{"compound": "orthorhombic Ti3SiO8", "space_group": "No. 21", "method": "PET-MAD-S 1.6 (machine-learned potential)", "energy of mixing from TiO2 and SiO2 in the I41/amd structure [meV/atom]": 31.14}